Computed values

CdGaPS [R3m] / r2SCAN+rVV10 / calculated Kane energy of the transition across the least direct gap 8.26 eV
orthorhombic Ca$_2$AlF$_7$ [Pnma] / r2SCAN+rVV10 (remark: without LO-TO splitting) / highest zone-center phonon frequency 688 cm⁻¹
tetragonal CdIn$_2$GeN$_4$ [I$\bar{4}$2m] / r2SCAN / density 6.83 g/cm³ / energy above competing phases 13 meV/atom / cohesive energy 3.70 eV/atom
Ca3Cu6Ga5 [Immm] / r2SCAN / resistivity at 300 K 29 μΩ cm
monoclinic Na$_2$ZnO$_2$ [P2$_1$/c] / HSE06, without spin-orbit coupling / calculated band gap in the photodiode 3.12 eV
orthorhombic HgZn$_3$S$_4$ [Pmn2$_1$] / AMSET without the carriers' screening of phonons (r2SCAN's bands fitted to HSE06's, with spin-orbit coupling) / share of polar phonons in the pure crystal's scattering of electrons at 900 K 96 % / ratio of the best axis's peak power factor with electrons at 900 K by AMSET to the worst axis's at that doping 1.3 / peak power factor with electrons at 900 K by AMSET along the best axis 4.1 μW/(cm K²) / conductivity with 10¹⁹ electrons per cm³ at 900 K by AMSET 55 S/cm / mobility with 10¹⁹ electrons per cm³ at 900 K by AMSET 34 cm²/(V s)
triclinic CaGa$_2$Ge$_2$O$_8$ [P$\bar{1}$] / HSE06 / calculated least direct gap 5.13 eV / calculated band gap with spin-orbit coupling 5.13 eV
tetragonal Fe$_4$Al$_3$Si [P4/mmm] / r2SCAN / net magnetic moment 0.0 μB per atom
Ta2Al4C5 [R-3m] / r2SCAN / shear modulus 153 GPa / Young's modulus 374 GPa
trigonal InGaN$_2$ [P3m1] / Boltzmann equation in r2SCAN / share of the lattice thermal conductivity that is tunnelling between modes at 300 K by the Boltzmann equation in r2SCAN 0.00 % / ratio of the best direction's lattice thermal conductivity to the worst's at 300 K by the Boltzmann equation in r2SCAN 1.28 / lattice thermal conductivity in its worst direction at 300 K by the Boltzmann equation in r2SCAN 64.77 W/(m K) / mean width of the phonons, as a share of their frequency, at 300 K by the Boltzmann equation in r2SCAN 0.40 % / mean lattice thermal conductivity at 300 K by the Boltzmann equation in r2SCAN 77.02 W/(m K) / mean lattice thermal conductivity in r2SCAN at 300 K in grains of 20 nm 11.2 W/(m K)
hexagonal Y$_2$Ir$_9$B$_6$ [P6/mmm] / Eliashberg theory (on r2SCAN's linear response, with PBEsol's spin-orbit correction) / Sommerfeld coefficient γ in r2SCAN, with any correction for spin-orbit coupling 8.56 mJ/(mol K²) / superconducting temperature by anisotropic Eliashberg theory in r2SCAN, with any correction for spin-orbit coupling 0.0 K / electron-phonon coupling λ 0.25 / superconducting temperature by isotropic Eliashberg theory 0.0 K / product of λ and the phonons' mean square energy in r2SCAN, with any correction for spin-orbit coupling 319 meV² / logarithmic mean energy of the phonons that couple in r2SCAN, with any correction for spin-orbit coupling 18.8 meV
monoclinic In$_3$Te$_2$Se$_2$ [C2/m] / G0W0 from r2SCAN / narrowing of the bands at the Fermi level by G0W0 from r2SCAN -4 % / occupied bandwidth by G0W0 from r2SCAN 7.12 eV / quasiparticle weight Z at the Fermi level by G0W0 from r2SCAN 0.70
tetragonal La$_2$Te [I4/mmm] / r2SCAN / shear modulus 27 GPa / Young's modulus 70 GPa
orthorhombic Ca$_3$Mo$_2$O$_7$ [Cmc2$_1$] / r2SCAN (remark: without LO-TO splitting) / highest zone-center phonon frequency 690 cm⁻¹
hexagonal Hf$_2$InN (10$\bar{1}$3) surface [P6$_3$/mmc] / r2SCAN / surface energy 1.7 J/m²
triclinic WTe$_3$O$_{12}$ [P$\bar{1}$], temperature: 300, grain: 20 / Boltzmann equation in PET-MAD, on a structure that the potential relaxed and DFT didn't / mean lattice thermal conductivity in grains of 20 nm at 300 K by the Boltzmann equation in a learned potential 8.57 W/(m K)
tetragonal Ti$_2$MoAu [P4/mmm] / r2SCAN / bulk modulus 170 GPa
orthorhombic CsNa$_2$P [Pmmn] / r2SCAN+rVV10 / formation energy -0.4 eV per atom
orthorhombic WRh [Pmma] / r2SCAN / shear modulus 153 GPa / Young's modulus 395 GPa
monoclinic Li$_4$NiFe$_3$(PO$_4$)$_4$ [Pm] / derived from displacements and Berry phases for the dielectric response (r2SCAN+U) / lowest polar vibration 183 cm⁻¹
orthorhombic HgTl$_5$Te$_2$ [Pbam] / r2SCAN / volume 32 Å³ per atom
hexagonal SrCe$_2$N$_3$ [P6$_3$/mmc] / r2SCAN (remark: the magnetic order is undecided) / largest atomic moment 0.42 μB / magnetisation 0.00 T / size of the spin polarisation at Fermi level 0.00 % / lead of parallel spins over the best other order 0.0 meV per magnetic atom
Sr2ZrO4 [P42/ncm] / r2SCAN / formation energy -3.4 eV per atom
orthorhombic ScRuP [Pnma], spin-orbit: if heavy / r2SCAN / resistivity at 300 K of a square wire 8 nm wide in r2SCAN, with any correction for spin-orbit coupling 70.3 μΩ cm